Computed values

Pt-Cu-Al compound PtCuAl6 (space group P4/mmm), neutral antisite Al on the Pt sublattice (AlPt), 32-atom supercell, referenced to the pure elements; DFT-r2SCAN; E_f 2.17 eV
Y4SiPTe2 (space group P2/m), As substituting for Si, 1 in 4; DFT-r2SCAN; DOS within ~0.4 eV of EF 0.300 states/eV per atom
yttrium copper silicide (Y3Cu4Si2) (space group C2/m), (001)-oriented surface, d_slab = 23.0 Å; PET-OMat-S (machine-learned potential) (remark: doubtful: the cells may differ in a second way, such as a distortion that only some of them made, so their differences needn't come from the stated change); surface energy per unit area 1.08 J m-2
Nb-V-Mo compound Nb2VMo (space group Fm-3m); DFT-HSE06 (remark: doubtful: it includes the strain energy of another functional's geometry); E_f -0.02 eV atom⁻¹
La2Ta4Si3GeC2 (space group I4mm); PET-MAD-S 1.6 (machine-learned potential); bulk modulus B 138 GPa
Ca-Rh-Ga compound CaRhGa3 (space group I4mm); DFT-r2SCAN; DOS within ~0.4 eV of EF 0.446 states/eV per atom
AgIBr2 (100) surface (space group C2/m), d_slab = 11.0 Å; DFT-HSE06; IP 6.41 eV
cadmium mercury telluride (Cd5Hg3Te8) (space group P-4); PET-OMat-S (machine-learned potential); elastic constant C44 18.99 GPa; Voigt-Reuss-Hill Poisson ratio ν_VRH 0.325
Ta-Ti-Nb-Pd compound TaTiNb5Pd (space group Immm); DFT-PBEsol; DOS within ~0.4 eV of EF 1.219 states/eV per atom; Ta2Nb5Pd–Ti2Nb5Pd mixing energy (I4/mmm endmembers as reference) 0.408 meV per atom
Cd3Hg2Se2Te3 (space group Cm), Cd-site Zn (ZnCd) (next to 4 Te), site fraction 1/9; DFT-HSE06; theoretical largest gap near EF 0.733 eV; theoretical HOMO-LUMO gap 0.733 eV
GaAl3As2Sb2 (space group R3m), neutral Ga-on-Sb antisite (next to 3 Al and 1 Ga), 32-atom cell, from the pure elements; DFT-r2SCAN (remark: doubtful); E_f 1.55 eV
In2AlN2As (space group Imm2), (100) surface, 3.7 Å film; SOGGA; theoretical smallest direct gap 1.871 eV
scandium gallium aluminum nitride (ScGaAlN3) (space group P3m1); DFT-PBEsol; theoretical largest gap near EF 1.270 eV; theoretical HOMO-LUMO gap 1.270 eV
neptunium iodide (NpI3) (space group Cmcm), 2D sheet, 2 layers thick; r2SCAN+D3(BJ); largest atomic spin magnetic moment 3.867 μ_B
V4W (space group R-3m); PET-OMat-S (machine-learned potential) (remark: without LO-TO splitting); maximum zone-center phonon frequency (no LO-TO splitting) 242 1/cm
Al8C3N4 (space group R-3m), Al-site Ta (TaAl) (next to 3 C), site fraction 1/24; DFT-PBEsol; DOS within ~0.4 eV of EF 0.119 states/eV per atom
Hf2TaAlC3 (space group R3m), neutral Al vacancy, 28-atom cell; DFT-PBEsol; DOS within ~0.4 eV of EF 0.342 states/eV per atom
CaPtGa2 (space group Cmcm), (010) surface, 15.1 Å film; WC; DOS within ~0.2 eV of EF 0.527 states/eV per atom
CsRb2IrO4 (space group I-4m2); N12; theoretical largest gap near EF 0.655 eV; theoretical HOMO-LUMO gap 0.096 eV
cesium rubidium tin oxide (CsRbSn2O3) (space group R-3m), neutral Sn monovacancy (VSn), 28 atoms/cell; DFT-PBEsol (remark: doubtful); cell spin magnetic moment 0.489 μ_B; largest atomic spin magnetic moment 0.034 μ_B
KSnFI2 (space group P21/m), Te substituting for I (5-fold site), 1 in 12; r2SCAN+D3(BJ)-ATM; cell spin magnetic moment 1 μ_B; largest atomic spin magnetic moment 0.263 μ_B
Sb4SiS8 (space group F-43m); MS2; onset of the high-absorption region (α ≥ 10/μm) 2.099 eV; reflectance R at λ = 589 nm 35.38 %; index of refraction at 589 nm 3.875; optical constant k at λ = 589 nm 0.472; index of refraction at 193 nm 1.262; optical constant k at λ = 193 nm 2.007
Ge5Si11 (space group Cm), Si-site B (BSi) (site 11 of 11), site fraction 1/22; DFT-HSE06 (remark: doubtful: the cell isn't fully relaxed); theoretical largest gap near EF 0.854 eV; theoretical HOMO-LUMO gap 0.000 eV
MgInCl3 (space group Pm-3m), Se substituting for Cl, 1 in 24; MACE-MPA-0 (machine-learned potential) (remark: doubtful: the cell's symmetry or starting geometry may have kept it from a lower structure); substitutional energy 2.14 eV
LiFeO3 (space group Pnna), (100) surface, 4.8 Å film; DFT-HSE06 (remark: not the ground state); net magnetic moment μ 0.60 μ_B/atom
Ir-Ni compound Ir7Ni (space group Fm-3m), Ni-site Pt (PtNi), site fraction 1/4; DFT-r2SCAN (remark: doubtful); substitutional energy 0.55 eV
zirconium tantalum nitride (ZrTa2N) (space group P4/nmm), N-site O (ON), site fraction 1/8; DFT-r2SCAN; DOS within ~0.4 eV of EF 0.671 states/eV per atom
VTaCSe2, 2D sheet; DFT (LDA) (remark: doubtful); WF 5.09 eV
silver copper bismuth fluoride (AgCu2BiF8) (space group I-4), neutral F monovacancy (VF) (site 1 of 2), 24-atom supercell, referenced to the pure elements; SevenNet-l3i5 (machine-learned potential); E_f 2.15 eV
tungsten cobalt germanide (WCoGe) (space group P-62m), (10-10)-oriented surface, d_slab = 15.6 Å; DFT-HSE06 (remark: doubtful: it includes the strain energy of another functional's geometry); surface energy per unit area 2.08 J m-2
Mg2CdZnTe4 (space group Cm); DFT-PBEsol; mass per unit volume 4.750 g/cc; mean distance to the closest neighbouring atom 2.713 Å; unit-cell parameter a 16.66 Å; lattice parameter b 4.487 Å; unit-cell edge length c 7.785 Å; angle between the a and c axes of the conventional cell 117.7 deg
Hf2Ta2C3 (space group P-1); DFT-HSE06; DOS within ~0.4 eV of EF 0.225 states/eV per atom